Calculated properties

Pb2ZrTiO6 (R3m), sodium substitutional on titanium (Na(Ti)) by DD-RSH-CAM (remark: this charge state isn't settled) -> distance from the Na atom to its nearest neighbour, O (charge +2) 2.14 Å, displacement of the Na atom from the lattice site (charge +2) 0.18 Å, distance from the Na atom to its nearest neighbour, O (charge -3) 2.15 Å, displacement of the Na atom from the lattice site (charge -3) 0.08 Å
bare Ru(0001), reaction Hf(NMe2)4 → C8H23HfN4* + H* (by C-H scission; Hf(NMe2)4 = tetrakis(dimethylamido)hafnium) at a full inhibitor layer of chlorotrimethylsilane (bound by SiMe3Cl → SiC3H8Cl* + ½ H2; 1.9 per nm²), less one molecule per cell,, 1.57 nm² cell by r2SCAN+rVV10 (remark: not checked against measurements; the inhibitors move aside, over an unknown barrier; the reference layer relaxed to a lower form) -> transition-state energy (relative to the separated reactants) -2.08 eV, activation barrier (from the adsorbed state) 0.39 eV, shift of the transition-state energy by the inhibitor (inhibited less uninhibited surface, each at its best site) 1.50 eV, reaction energy (from the separated reactants to the adsorbed products) -2.86 eV
electron-impact fragmentation of TiCl2Br2 gas into the cation TiClBr2⁺ and the atomic anion Cl⁻ by PBE0-D3(BJ)//ωB97X-D3(BJ) (remark: not checked against measurements) -> thermochemical threshold energy at 0 K 9.05 eV
GaN in the flat-layer P6_3/mmc-type hexagonal structure (planarity imposed), 8.33% of cation sites occupied by La, in-plane lattice fixed to that of wurtzite (0001) at 0% biaxial strain, one Ga44La4N48 special quasirandom structure by r²SCAN (remark: not checked against measurements) -> energy relative to the wurtzite film 492.4 meV per formula unit
reaction Rh(MeCp)(chd)(g) + 24 H2O(g) → Rh(s) + 12 CO2(g) + 63/2 H2(g), chd: 1,3-cyclohexadiene by RPBE//rev-vdW-DF2 (remark: this method missed its lab check, putting depositions too far uphill) -> electronic reaction energy 9.64 eV, reaction free energy with each gas at 1 bar (200 °C) -5.30 eV, reaction free energy with each gas at 1 bar (300 °C) -7.26 eV, reaction free energy with each gas at 1 bar (400 °C) -9.31 eV
gaseous Pt(CH2CHCH2)(HCOO) by ωB97X-D3(BJ) -> dipole moment 2.29 D
amorphous SiO2 with 4.1 OH per 100 Å² of surface, reaction O-H* + Mo(C6H6)2 → O-Mo(C6H6)(C6H6·H)* at a full inhibitor layer of bis(dimethylamino)dimethylsilane (bound by SiMe2(NMe2)2 + H* → SiC4H12N* + C2H7N; 2.1 per nm²), less one molecule per cell,, in-plane cell area 1.45 nm² by rev-vdW-DF2//r2SCAN+rVV10 (remark: not checked against measurements; a structure isn't fully relaxed; one patch of a glass that a learned potential made; the reference layer relaxed to a lower form; the slab has a lower form) -> reaction energy (from the separated reactants to the adsorbed products) -0.28 eV
VC (Fm-3m), interstitial H, under 1 bar of H2, if no compound forms by r²SCAN (remark: not checked against measurements; run without spin, though r2SCAN would give the crystal moments) -> log10 of the solubility in H atoms per host atom (100 °C) -26.8, log10 of the solubility in H atoms per host atom (400 °C) -16.2, log10 of the solubility in H atoms per host atom (800 °C) -11.3
a free-standing (010) film of 6 cation layers cut from monoclinic (P21/c) Hf0.5Zr0.5O2, Hf and Zr in alternate planes, with 1 NH3 taken up on each face per 27 Å² cell by r2SCAN+rVV10 (remark: not checked against measurements; sensitive to the arrangement of H) -> mean bond length of NH2 bound to 2 cations (at the face with the lower vacuum level) 2.24 Å, mean Bader charge of NH2 bound to 2 cations (at the face with the lower vacuum level) -0.58 e, mean bond length of O bound to 2 cations (at the face with the lower vacuum level) 2.03 Å, mean Bader charge of O bound to 2 cations (at the face with the lower vacuum level) -1.27 e, mean bond length of O bound to 3 cations (at the face with the lower vacuum level) 2.15 Å, mean Bader charge of O bound to 3 cations (at the face with the lower vacuum level) -1.33 e
Mo (Im-3m), under a constant hydrostatic pressure of 4 GPa, in tension along [111], other stresses relaxed, stress and strain counted from the hydrostatic state by r²SCAN -> transverse strain (perpendicular to the load and to [1-10], at 15% tensile strain) -4.3 %, transverse strain (perpendicular to the load and to [1-10], at 17.5% tensile strain) -4.9 %, transverse strain (perpendicular to the load and to [1-10], at 20% tensile strain) -5.5 %, transverse strain (perpendicular to the load and to [1-10], at 22.5% tensile strain) -6.0 %, transverse strain (perpendicular to the load and to [1-10], at 25% tensile strain) -6.7 %, transverse strain (perpendicular to the load and to [1-10], at 27.5% tensile strain) -7.4 %
polar orthorhombic (Pca21) HfO2 with Al on 12.5% of the cation sites and compensating vacancies on 3.12% of the O sites, with the dopants filling adjacent cation planes in turn, normal to the polar phase's a axis, stress-free, Hf28Al4O62 cell, single domain, axis 1 the long one and 3 along the polarization as counted from fluorite by GGA-PBEsol (remark: not checked against measurements) -> elastic constant C44 82 GPa, elastic constant C55 46 GPa, elastic constant C66 91 GPa
Al2O3 with an amorphous structure, one Ne atom, energetically preferred site in one glass model, centered 2.49 Å from the nearest atom of the unperturbed network, closest approach Ne–Al at 2.62 Å, guest at rest by r2SCAN+rVV10 (remark: a learned potential made the glass) -> Bader charge of Ne -0.05 e, largest displacement of an atom of the glass 0.14 Å, strain energy of the glass 0.03 eV